Simulation summary

When a P4/nmm LaCuOS(001)/Pnma Sr₂Sn(001) stack is calculated with r2SCAN+rVV10 with HSE06 band edges, the valence offset (film less substrate) is -0.883 eV and the conduction offset (film less substrate) is 1.45 eV.

We ran r2SCAN+rVV10 with HSE06 band edges on a P-3m1 Mg₃Nb₆O₁₁(11-20)/Pm-3m BaSnO₃(110) stack, lattice match 2 and found that its valence offset (film less substrate) is 2.84 eV and its conduction offset (film less substrate) is 1.44 eV.

We ran r2SCAN+rVV10 with HSE06 band edges on a Fd-3m Mg₂GeO₄(110)/Fm-3m Li₂Te(110) stack and found that its valence offset (film less substrate) is -3.54 eV and its conduction offset (film less substrate) is -1.21 eV.

When an Aea2 Si₂CN₄(100)/I4₁/a NbO₂(101) stack is calculated with r2SCAN+rVV10 with HSE06 band edges, the valence offset (film less substrate) is -1.42 eV and the conduction offset (film less substrate) is 2.83 eV.

We ran r2SCAN+rVV10 with HSE06 band edges on a P-31m InSiTe₃(0001)/I4/mmm Ba₄Sb₂O(001) stack and found that its valence offset (film less substrate) is -0.882 eV and its conduction offset (film less substrate) is -0.965 eV.

We ran r2SCAN+rVV10 with HSE06 band edges on Fm-3m MgS(100) on P63/mmc MoTe2(0001) and found that its valence offset (film less substrate) is -0.811 eV and its conduction offset (film less substrate) is 1.81 eV.

We ran r2SCAN+rVV10 with HSE06 band edges on R-3m NaHoS2(0001) on I-42m Ag2BaGeS4(100) (remark: 4f levels left out) and found that its valence offset (film less substrate) is 0.462 eV and its conduction offset (film less substrate) is 1.95 eV.

When a Fm-3m MgO(100)/R-3m Cs₂O(0001) stack is calculated with r2SCAN+rVV10 with HSE06 band edges, the valence offset (film less substrate) is -3.89 eV and the conduction offset (film less substrate) is 0.535 eV.

We ran r2SCAN+rVV10 with HSE06 band edges on F-43m AlAs(100) on I-4 Cu2ZnSnS4(001), fit 2 and found that its valence offset (film less substrate) is -0.0143 eV and its conduction offset (film less substrate) is 0.636 eV.

When an Immm LiC(011)/P-1 In₄Sn₃O₁₂(001) stack, lattice match 2 is calculated with r2SCAN+rVV10 with HSE06 band edges, the valence offset (film less substrate) is 0.587 eV and the conduction offset (film less substrate) is 2.45 eV.

When a P-3m1 Ho₂O₂Se(0001)/Fm-3m KH(100) stack is calculated with r2SCAN+rVV10 with HSE06 band edges (remark: 4f levels left out), the valence offset (film less substrate) is 1.08 eV and the conduction offset (film less substrate) is -0.460 eV.

When a R-3m NaScO₂(10-14)/I4/mmm Ba₂SnO₄(001) stack is calculated with r2SCAN+rVV10 with HSE06 band edges, the valence offset (film less substrate) is -0.286 eV and the conduction offset (film less substrate) is 1.08 eV.

We ran r2SCAN+rVV10 with HSE06 band edges on Pnna GeAsSe(001) on I-43d Bi4Ge3O12(100) and found that its valence offset (film less substrate) is 1.30 eV and its conduction offset (film less substrate) is -1.01 eV.

We ran r2SCAN+rVV10 with HSE06 band edges on a R-3m RbNdS₂(10-11)/I4/m Ga₂Te₅(101) stack (remark: 4f levels left out) and found that its valence offset (film less substrate) is -0.788 eV and its conduction offset (film less substrate) is 0.792 eV.

We ran r2SCAN+rVV10 with HSE06 band edges on a Pnma Sr₂Sn(100)/Pbcn Rh₂O₃(100) stack and found that its valence offset (film less substrate) is 1.29 eV and its conduction offset (film less substrate) is -0.741 eV.

We ran r2SCAN+rVV10 with HSE06 band edges on Fm-3m CeO2(110) on P31c Si3N4(10-10) and found that its valence offset (film less substrate) is -1.81 eV and its conduction offset (film less substrate) is -4.47 eV.

When an Imm2 SrSi₆N₈(010)/P4₂/mnm TiO₂(101) stack, lattice match 3 is calculated with r2SCAN+rVV10 with HSE06 band edges, the valence offset (film less substrate) is 1.22 eV and the conduction offset (film less substrate) is 2.29 eV.

We ran r2SCAN+rVV10 with HSE06 band edges on P-3m1 HfSe2(0001) on P63mc ZnO(0001)A and found that its valence offset (film less substrate) is 2.14 eV and its conduction offset (film less substrate) is 0.616 eV.

We ran r2SCAN+rVV10 with HSE06 band edges on a Fm-3m CaTe(100)/P-3m1 CaMg₂Bi₂(10-11) stack and found that its valence offset (film less substrate) is -1.58 eV and its conduction offset (film less substrate) is -0.131 eV.

When P42/mnm MgSb2O6(100) on P42/mnm MgF2(100) is calculated with r2SCAN+rVV10 with HSE06 band edges, the valence offset (film less substrate) is 2.51 eV and the conduction offset (film less substrate) is -3.85 eV.

We ran r2SCAN+rVV10 with HSE06 band edges on a Pm-3m SrTiO₃(110)/Fd-3m Ge(110) stack, lattice match 2 and found that its valence offset (film less substrate) is -3.42 eV and its conduction offset (film less substrate) is -0.751 eV.

When a P2₁/c NdPO₄(010)/Fd-3m Si(110) stack is calculated with r2SCAN+rVV10 with HSE06 band edges (remark: 4f levels left out), the valence offset (film less substrate) is -3.66 eV and the conduction offset (film less substrate) is 2.74 eV.

We ran r2SCAN+rVV10 with HSE06 band edges on a P4₂/mcm AgTaF₆(001)/Pbca HfO₂(001) stack and found that its valence offset (film less substrate) is -0.340 eV and its conduction offset (film less substrate) is -1.15 eV.

When a P6₃/mmc GaSe(0001)/R-3m GeSb₂Te₄(0001) stack is calculated with r2SCAN+rVV10 with HSE06 band edges, the valence offset (film less substrate) is -0.792 eV and the conduction offset (film less substrate) is 0.774 eV.